{"formula": "Bi4Sb2Te9", "sg": "P-1, no. 2", "case": "Sc(Sb), 1 out of 4", "xc": "vdW-DF-cx", "remark": "doubtful: it includes the strain energy of another functional's geometry", "energy of substitution [eV]": -2.75}
{"formula": "GaBP2", "sg": "P3m1, no. 156", "case": "Ge(Ga), 1 out of 9", "xc": "GGA-PBEsol", "energy of substitution [eV]": 1.12}
{"formula": "SnSi5Ge6", "sg": "C2, no. 5", "case": "Sb(Sn), 1 out of 4", "xc": "r²SCAN", "energy of substitution [eV]": 0.74}
{"formula": "MgH2O2", "case": "Cd(Mg) in a sheet, 1 out of 7", "xc": "WC", "remark": "doubtful: it includes the strain energy of another functional's geometry", "energy of substitution [eV]": 3.78}
{"formula": "CdS", "sg": "P-3m1, no. 164", "case": "Sb(Cd), 1 out of 18", "xc": "PBE+D3(BJ)", "remark": "doubtful: it includes the strain energy of another functional's geometry", "energy of substitution [eV]": 1.24}
{"formula": "monoclinic ZrO2", "sg": "P21/c", "case": "Y substituting for Zr, 1 in 8", "xc": "GGA-PBEsol", "energy of substitution [eV]": 2.39}
{"formula": "tetragonal scheelite BiVO4", "sg": "I41/a", "case": "Mg substituting for Bi, 1 in 4", "xc": "GGA-PBEsol", "energy of substitution [eV]": -0.77}
{"formula": "LiH", "sg": "Fm-3m", "case": "Na substituting for Li, 1 in 27", "xc": "GGA-PBEsol", "energy of substitution [eV]": 0.93}
{"formula": "NiTiSi2", "sg": "Pmmm, no. 47", "case": "Co(Ni), 1 out of 8", "xc": "GGA-PBEsol", "energy of substitution [eV]": 0.11}
{"formula": "Zn4Hg2Se3Te3", "sg": "P3m1, no. 156", "case": "I(Te) (site 2 of 3), 1 out of 9", "xc": "GGA-PBE", "remark": "doubtful: it includes the strain energy of another functional's geometry", "energy of substitution [eV]": 0.49}
{"formula": "alpha-BeCl2", "case": "Se(Cl), 1 out of 20", "xc": "PET-OMat-S+D3(BJ) (machine-learned potential)", "energy of substitution [eV]": 3.04}
{"formula": "Ga3N2P", "sg": "P3m1, no. 156", "case": "Ge(Ga) (site 3 of 6), 1 out of 18", "xc": "MACE-MPA-0 (machine-learned potential)", "energy of substitution [eV]": 0.61}